[HSE06 hybrid DFT] Sc3AlN4 [#47] (remark: doubtful: it includes the strain energy of another functional's geometry): ΔE vs. I4/mmm order = -16.60 meV per atom
[PET-OMAD-S (machine-learned potential)] YSc2AlN4 [I-4m2]: ΔE vs. I4/mmm order = 34.01 meV per atom
[MACE-MPA-0 (machine-learned potential)] FeNi2 [#65]: ΔE vs. I4/mmm order = -15.15 meV per atom
[EAM (force field)] AgZr2 [#65]: ΔE vs. I4/mmm order = 1.493 meV per atom
[DFT (PBE)] Co2NiSi6 [#65] (remark: doubtful: it includes the strain energy of another functional's geometry): ΔE vs. I4/mmm order = -2.836 meV per atom
[DFT-LDA] HfTa2C3 [#63] (remark: doubtful: it includes the strain energy of another functional's geometry): ΔE vs. I4/mmm order = -7.827 meV per atom
[r²SCAN+rVV10] Pb3S2Te [#63]: ΔE vs. I4/mmm order = -5.137 meV per atom
[DFT (PBE)] Pb4S3Se [#47]: ΔE vs. I4/mmm order = -1.207 meV per atom